HSE predicts that the point defect Ti_Mg in Zn7MgSe8 [F-43m, No. 216] (ordered alloy) has a distance from the Ti atom to its nearest neighbour, Se (charge +2) of 2.40 Å, a displacement of the Ti atom from the lattice site (charge +2) of 0.02 Å, a distance from the Ti atom to its nearest neighbour, Se (charge +1) of 2.48 Å and a displacement of the Ti atom from the lattice site (charge +1) of 0.02 Å.